DFT results

r2SCAN+rVV10 predicts that the etch step (*O)3SiF + H2O(g) → (*O)2SiF(OH) + *OH (H2O breaking the Si-O back bond) on α-cristobalite SiO2(101) with 4.9 NH2 per 100 Å² (simulation cell of 1.63 nm²) (remark: the surface is metastable, as it has a lower form; charges from the smooth valence density) has an atoms-in-molecules charge on the reacting silicon atom in the transition structure of 3.26 e and an atoms-in-molecules charge on the reacting hydrogen atom in the transition structure of 0.65 e.